{"formula": "pyrochlore Lu2Sn2O7", "case": "La_{Lu} defect, 1 of 8 replaced", "xc": "r2SCAN", "energy of substitution [eV]": 0.04}
{"formula": "TiIrSi", "sg": "#157", "case": "Mn_{Ti} defect, 1 of 9 replaced", "xc": "SOGGA11", "energy of substitution [eV]": 1.49}